Calculated properties

PET-OMAD-S (machine-learned potential) run on MoWS3Se (space group P3m1), neutral antisite sulfur on the selenium sublattice (S_Se), 24-atom cell, chemical potentials of the pure elements (remark: doubtful: it includes the strain energy of another functional's geometry) finished: energy of formation = -0.42 eV
rev-vdW-DF2 run on Zn3GeO4 (space group R3m), neutral lithium interstitial (Li_i), 32-atom cell, chemical potentials of the pure elements (remark: doubtful: the cells may differ in a second way, such as a distortion that only some of them made, so their differences needn't come from the stated change) finished: energy of formation = -2.53 eV
SevenNet-l3i5 (machine-learned potential) run on zinc-blende ZnS, neutral hydrogen interstitial (H_i), Zn-rich case, periodic cell with 32 atoms finished: energy of formation = 1.07 eV
PBE run on Ge3Si3N8 (space group R3), neutral N vacancy (next to 2 Ge and 1 Si), 28-atom cell, from the pure elements (remark: doubtful: it includes the strain energy of another functional's geometry) finished: energy of formation = 2.68 eV
MACE-MPA-0 (machine-learned potential) run on ZrHf (space group P-6m2), neutral antisite hafnium on the zirconium sublattice (Hf_Zr), Hf-rich case, periodic cell with 36 atoms finished: energy of formation = 0.00 eV
optB88-vdW run on Ge13Si3 (space group Cm), neutral germanium vacancy (V_Ge) (site 1 of 10), Ge-rich case, periodic cell with 32 atoms (remark: doubtful: it includes the strain energy of another functional's geometry) finished: energy of formation = 1.52 eV
MACE-MPA-0 (machine-learned potential) run on trigonal Te (space group P3121), neutral O interstitial, 27-atom cell, from the pure elements (remark: doubtful: it relaxed to a cell whose proportions differ from the given one's by over 8%) finished: energy of formation = -0.55 eV
SevenNet-l3i5+D3(BJ) (machine-learned potential) run on Zr3GeO8 (space group I-42m), neutral O vacancy (4-fold site), 24-atom cell, from the pure elements finished: energy of formation = 3.85 eV
SevenNet-0+D3(BJ) (machine-learned potential) run on Ga2InAlO6 (space group R3), neutral oxygen self-interstitial (O_i), 40-atom cell, chemical potentials of the pure elements finished: energy of formation = 2.04 eV
r²SCAN run on GaInO3 (space group R32), neutral antisite gallium on the indium sublattice (Ga_In), 40-atom cell, chemical potentials of the pure elements finished: energy of formation = -0.54 eV
PBEsol run on GeSiO4 (space group Pc), neutral oxygen vacancy (V_O) (site 4 of 4), 24-atom cell, chemical potentials of the pure elements finished: energy of formation = 3.99 eV
PBE run on sulvanite-type copper tantalum sulfide, neutral antisite sulfur on the copper sublattice (S_Cu), 32-atom cell, chemical potentials of the pure elements finished: energy of formation = 1.64 eV
MACE-MPA-0 (machine-learned potential) run on AlGaPSb (space group R3m), neutral gallium vacancy (V_Ga), 28-atom cell, chemical potentials of the pure elements finished: energy of formation = 1.23 eV
r²SCAN run on Al3Ga5N8 (space group P3m1), neutral gallium vacancy (V_Ga) (site 5 of 5), 48-atom cell, chemical potentials of the pure elements finished: energy of formation = 7.43 eV
PBE+D3(BJ) run on TaMoSe4 (space group P-6m2), neutral Cu interstitial, 24-atom cell, from the pure elements finished: energy of formation = 0.43 eV
PBE run on NbTa3C4 (space group P-6m2), neutral tantalum vacancy (V_Ta) (site 2 of 2), 32-atom cell, chemical potentials of the pure elements finished: energy of formation = 4.04 eV
MACE-MPA-0 (machine-learned potential) run on TiMg2GeO6 (space group R3), neutral oxygen self-interstitial (O_i), 40-atom cell, chemical potentials of the pure elements finished: energy of formation = 1.88 eV
PET-MAD-S 1.6 (machine-learned potential) run on HfSiSe (hafnium silicon selenide) (space group P4/nmm), neutral antisite silicon on the selenium sublattice (Si_Se), referenced to the elemental phases, 24 atoms per supercell, biaxial ε∥ = -1% in (001) finished: energy of formation = 3.03 eV
r²SCAN+SOC run on SnInLa4Ge4 (space group P4/m), neutral antisite tin on the germanium sublattice (Sn_Ge), 30-atom cell, chemical potentials of the pure elements (remark: doubtful: it includes the strain energy of another functional's geometry) finished: energy of formation = 0.33 eV
rSCAN run on Ga6N5P (space group Cm), neutral gallium vacancy (V_Ga) (site 2 of 6), 24-atom cell, chemical potentials of the pure elements (remark: doubtful: it includes the strain energy of another functional's geometry) finished: energy of formation = 6.64 eV
PBE run on Sn2CuAu (space group R3), neutral copper vacancy (V_Cu) (site 3 of 3), 24-atom cell, chemical potentials of the pure elements finished: energy of formation = 0.26 eV
r²SCAN run on HfZn2Ge (space group P4/mmm), neutral Ge vacancy, 32-atom cell, from the pure elements (remark: doubtful) finished: energy of formation = 0.83 eV
LDA run on Ga8P3As3Sb2 (space group Pm), neutral antisite arsenic on the gallium sublattice (As_Ga) (site 2 of 8), 32-atom cell, chemical potentials of the pure elements (remark: doubtful: it includes the strain energy of another functional's geometry) finished: energy of formation = 1.71 eV
PET-OMAD-S (machine-learned potential) run on ZrTiN2 (space group Pmmn), neutral N vacancy (next to 2 Ti and 4 Zr), 32-atom cell, from the pure elements finished: energy of formation = 3.06 eV